Calculated properties

Q: What does r2SCAN+rVV10 give for the etch step *Al + *OH + HCl(g) → *Al-Cl + H2O(g) (HCl turning OH into H2O) on hydroxylated α-Al2O3(0001) slab with a terminal OH density of 5.1 nm⁻² and a bridging OH density of 5.1 nm⁻² (1.37 nm² supercell) (remark: the saddle covers only a later part of the step)?
A: The Al-Cl distance at the transition state (a bond that the reaction forms) is 3.06 Å, the O-H distance at the transition state (a bond that the reaction forms) is 1.04 Å, the Cl-H distance at the transition state (a bond that the reaction breaks) is 1.83 Å and the O-Al distance at the transition state (a bond that the reaction breaks) is 1.85 Å.